DFT results

crystal  system  method  remark  result
zinc blende AlAs  arsenic-site boron  DD-RSH-CAM  -  shortest B–Al bond length, q = 0 2.13 Å; distance of the B atom from the lattice site, charge 0 0.16 Å; shortest B–Al bond length, q = -2 2.08 Å; distance of the B atom from the lattice site, charge -2 0.03 Å
MgAl$_2$O$_4$ spinel  oxygen-site boron  HSE  this charge state isn't settled  shortest B–Al bond length, q = -3 1.98 Å; distance of the B atom from the lattice site, charge -3 0.24 Å